First-principles data

1. VTi2 (Cmcm): HSE06 (remark: without LO-TO splitting) ω_max(Γ) 285 cm^-1
2. Ba2K2AsP (P-4m2): PET-OMat-S (machine-learned potential) lowest optical-branch frequency at the BZ center (negative for an imaginary mode) 47.69 cm^-1
3. Rh5Ru (P2/m): HSE06 volume per atom 13 Å3/atom
4. SeOF2 (P21/m): r²SCAN+rVV10 calculated bandgap energy 4.1 eV
5. SnTe (R-3m), -0.75% biaxial strain in the (0001) plane: optPBE-vdW lowest optical-branch frequency at the BZ center (negative for an imaginary mode) 39.96 cm^-1
6. RuMoZr (I4mm): r2SCAN ab-plane electron-phonon resistivity at room temperature 26.39 μΩ·cm, c-axis electron-phonon resistivity at room temperature 44.86 μΩ·cm, e-ph coupling constant 0.565, electron mean free path at room temperature 4.860 nm
7. MgCu2GeTe4 (I-42m), +4.5% biaxial strain in the (001) plane, other dimensions held: r2SCAN (remark: doubtful: the gap is so narrow that the bands may be crossed or inverted) calculated direct band gap 0.136 eV
8. RhHf (P21/m): PBEsol+DMFT maximum dynamically screened moment of a d shell in the paramagnetic state 0.039 Bohr magnetons, largest equal-time local magnetic moment of any d shell 1.212 Bohr magnetons, quasiparticle mass renormalisation 1.026